{"formula": "Cu2GeTe2S", "sg": "Imm2", "xc": "HSE06", "computed bandgap energy [eV]": 0.00}
{"formula": "Ra2As2O7", "sg": "P-1", "xc": "HSE06", "computed bandgap energy [eV]": 5.33}